Simulation summary

r2SCAN meta-GGA predicts that TlInSe2 (thallium indium selenide) [No. 166] has a total magnetic moment per atom of 0.00 μB/atom. AMSET without the carriers' screening of phonons (r2SCAN's bands fitted to HSE06's, with spin-orbit coupling) gives NaBiTe2 (sodium bismuth telluride) [No. 227] (temperature: 600, bands: hse06, carriers: holes, doping: 19) an AMSET-predicted Seebeck coefficient α at n_h = 10¹⁹ cm⁻³ and T = 600 K of 554 uV/K, a maximum p-type power factor at 600 K from AMSET of 11.0 μW/(cm K²), a peak thermoelectric power factor (PF) for holes along the most favorable axis calculated with AMSET at 600 K of 11.0 μW/(cm K²), a ratio of the maximum p-type power factor along the best axis to the worst-axis power factor at the same carrier concentration (AMSET, 600 K) of 1.0 and a peak p-type ZT at 600 K with an assumed lattice thermal conductivity of 0.53. r2SCAN meta-GGA predicts that Hf3B2N2 [No. 166] has a total magnetic moment per atom of 0.00 μB/atom. HSE06 hybrid DFT predicts that CsIn(TeO3)BrCl [P21/c] has a mean atomic volume of 30.9 Å³/atom.